Simulation summary

| formula | symmetry | system | method | F adsorption energy (r2SCAN) [eV] |
|---|---|---|---|---|
| Nb8 Ta1 Te1 | P21/c | (100) slab, slab: large | r²SCAN | -1.10 |
| NbSi2 (niobium disilicide) | C222 | (001) slab, slab: large | r²SCAN | -1.73 |
| Hf4C3O | Cmmm | (201) surface | r²SCAN | -2.40 |
| Ir1 Ni2 Pt2 | R-3m | (11-20) slab, slab: large | r²SCAN | -0.55 |
| Ag2 Al4 Ti3 | Cmmm | (010) slab | r²SCAN | -1.75 |
| Cu1 Pd3 | I4/mmm | (114) slab | r²SCAN | 0.13 |
| Ni2Pt3 | R-3m | (0001) surface, slab: large | r²SCAN | 0.87 |
| CuAl2-type iron hemiboride | - | (211) slab, slab: large | r²SCAN | -1.00 |
| Pt2ZnAl | I4/mmm | (112) surface, slab: large | r²SCAN | -0.98 |
| Fe2Sn | R-3m | (0001) surface, slab: large | r²SCAN | -1.28 |
| Cu3 O4 | C2/m | (100) slab, slab: large | r²SCAN | 2.22 |
| Au2 N2 Zr3 | R-3m | (0001) slab, slab: large | r²SCAN | -0.29 |
| N13 O17 Ti18 | Amm2 | (031) slab, slab: large | r²SCAN | 0.39 |
| Zr3C | R-3m | (0001) surface | r²SCAN | -3.36 |
| N8 Pt2 Ti9 | I4/mmm | (001) slab | r²SCAN | -1.77 |
| Cu6 Li1 O8 | P-1 | (02-1) slab | r²SCAN | 0.48 |
| FeCoP | P-62m | (11-21) surface, slab: large | r²SCAN | -0.70 |
| Al1 Hg1 Pd2 | P4/mmm | (001) slab | r²SCAN | 0.14 |
| Zr4Pt2C3 | P-3m1 | (0001) surface, slab: large | r²SCAN | -0.10 |
| Al8 Mn5 | C2/m | (511) slab, slab: large | r²SCAN | -1.36 |
| Ag2 Al5 Ti1 | Pmma | (001) slab, slab: large | r²SCAN | 0.07 |
| NiPt2 | R-3m | (0001) surface, slab: large | r²SCAN | 0.81 |
| C1 Cu1 Hf2 S2 | P3m1 | (0001) slab, slab: large | r²SCAN | -1.79 |
| Cu1 Hg1 Ti2 | P4/nmm | (100) slab, slab: large | r²SCAN | -3.01 |
| Mn1 N2 Ti1 | I41/amd | (100) slab, slab: large | r²SCAN | -1.45 |
| Cu2 Pd3 | R-3m | (01-15) slab, slab: large | r²SCAN | 0.10 |
| Ag8 As1 Mo3 O16 | P-4m2 | (110) slab, slab: large | r²SCAN | 1.02 |
| Co7 Ge16 Ni1 | Fm-3m | (111) slab, slab: large | r²SCAN | -0.22 |
| Au4 C9 Pt2 Ti12 | R-3m | (0001) slab | r²SCAN | 0.80 |
| Cu1 Pd1 | R-3m | (0001) slab, slab: large | r²SCAN | 0.65 |
| Zr16O7N17 | P1 | slab: large | r²SCAN | -0.71 |
| C3 Ir2 Ti4 | P-3m1 | (0001) slab, slab: large | r²SCAN | 0.40 |